Simulation summary

1. SrNi2As2 (I4/mmm), +3% biaxial strain in the (001) plane, other dimensions held: PET-MAD-S 1.6 (machine-learned potential) energy relative to the unstrained cell 17.91 meV/atom, mean in-plane stress, positive in tension 4.926 GPa
2. RuSbAs (Pmn21), +2% biaxial strain in the (010) plane, other dimensions held: PBE energy relative to the unstrained cell 14.32 meV/atom, mean in-plane stress, positive in tension 5.712 GPa
3. Ruddlesden-Popper Sr$_3$Mo$_2$O$_7$, (001) biaxial strain, ε = -1%: PBE (remark: doubtful) energy relative to the unstrained cell 2.884 meV/atom
4. Cs2TeI6 (Fm-3m), +2% uniaxial strain along [111]: MACE-MPA-0+D3(BJ) (machine-learned potential) energy relative to the unstrained cell 1.096 meV/atom, uniaxial stress, positive in tension 0.378 GPa
5. Ti$_2$Mo$_2$C$_3$ (R3m), (0001) biaxial strain, ε$_∥$ = +2%, ε$_⊥$ = 0: PET-OMat-S (machine-learned potential) energy relative to the unstrained cell 15.43 meV/atom, mean in-plane stress, positive in tension 10.11 GPa
6. Al$_3$P$_2$As (P3m1), uniaxial strain ε = -0.5% along [0001]: PBE energy relative to the unstrained cell 0.241 meV/atom, uniaxial stress, positive in tension -0.691 GPa
7. ordered MoS$_{0.75}$Se$_{1.25}$ (P3m1), (0001) biaxial strain, ε$_∥$ = +1.6%, ε$_⊥$ = 0: MACE-MPA-0+D3(BJ) (machine-learned potential) energy relative to the unstrained cell 7.915 meV/atom, mean in-plane stress, positive in tension 3.889 GPa
8. ordered W$_{0.25}$Mo$_{0.75}$Te$_2$ (Imm2), (010) biaxial strain, ε$_∥$ = -2.4%, ε$_⊥$ = 0: rVV10 (remark: doubtful) energy relative to the unstrained cell 14.62 meV/atom
9. ordered Sn$_{0.2}$Si$_{0.8}$ (R$\bar{3}$m), (10$\bar{1}$0) biaxial strain, ε = +2.4%: PBE energy relative to the unstrained cell 12.65 meV/atom, mean in-plane stress, positive in tension 3.481 GPa
10. NiTeSe (P3m1), uniaxial strain ε = +2% along [0001]: PET-OMat-S (machine-learned potential) energy relative to the unstrained cell 1.328 meV/atom, uniaxial stress, positive in tension 0.975 GPa
11. Ga$_4$Al$_3$As$_7$ (Cm), (100) biaxial strain, ε$_∥$ = +2.4%, ε$_⊥$ = 0: MACE-MPA-0 (machine-learned potential) energy relative to the unstrained cell 13.68 meV/atom, mean in-plane stress, positive in tension 3.616 GPa
12. Ga$_4$N$_3$As (P3m1), +3% axial strain along [1$\bar{1}$00] at fixed cross-section: GFN1-xTB (tight binding) energy relative to the unstrained cell 5.340 meV/atom, uniaxial stress, positive in tension 3.566 GPa
13. AlBiFe2O6 (R3), -3% [0001] uniaxial strain: PET-OMat-S (machine-learned potential) energy relative to the unstrained cell 5.588 meV/atom, uniaxial stress, positive in tension -5.327 GPa
14. orthorhombic perovskite barium metaplumbate, uniaxial strain ε = -1% along [100]: LDA energy relative to the unstrained cell 0.863 meV/atom, uniaxial stress, positive in tension -1.658 GPa
15. Ba2PbSnO6 (P4/mmm), +1.5% biaxial strain in the (001) plane: PET-OMAD-S (machine-learned potential) energy relative to the unstrained cell 5.485 meV/atom, mean in-plane stress, positive in tension 3.790 GPa
16. cadmium metastannate (R32), (0001) biaxial strain, ε$_∥$ = +3%, ε$_⊥$ = 0: r2SCAN energy relative to the unstrained cell 27.50 meV/atom, mean in-plane stress, positive in tension 10.61 GPa
17. K$_3$S$_2$O (P3), (0001) biaxial strain, ε = -0.8%: SevenNet-l3i5 (machine-learned potential) energy relative to the unstrained cell 0.513 meV/atom, mean in-plane stress, positive in tension -0.383 GPa
18. Pb$_3$CdSeTe$_3$ (Pmmm), uniaxial strain ε = -3.6% along [010]: PBEsol (remark: doubtful) energy relative to the unstrained cell 17.14 meV/atom
19. CaBrCl (P2/m), +1.2% biaxial strain in the (001) plane: PBEsol energy relative to the unstrained cell 0.694 meV/atom, mean in-plane stress, positive in tension 0.304 GPa
20. InGa$_2$P$_3$ (Cm), uniaxial strain ε = +2.25% along [100]: GFN1-xTB (tight binding) energy relative to the unstrained cell 3.390 meV/atom, uniaxial stress, positive in tension 2.065 GPa
21. ordered Zr$_{0.25}$Ti$_{0.75}$O$_2$ (C222), uniaxial strain ε = -1.5% along [001]: PBEsol energy relative to the unstrained cell 1.297 meV/atom, uniaxial stress, positive in tension -2.200 GPa
22. NiV$_2$S$_4$ (C2/m), under +1.12% shear between [100] and [010]: PET-OMat-S (machine-learned potential) energy relative to the unstrained cell 0.238 meV/atom, shear stress 0.468 GPa
23. 2H-SiC (P63mc), +1% biaxial strain in the (0001) plane: Tersoff (force field) energy relative to the unstrained cell 3.758 meV/atom, mean in-plane stress, positive in tension 5.705 GPa
24. GST (Cm), (001) biaxial strain, ε = +3%: CHGNet 0.3.0 (machine-learned potential) energy relative to the unstrained cell 3.944 meV/atom, mean in-plane stress, positive in tension 0.574 GPa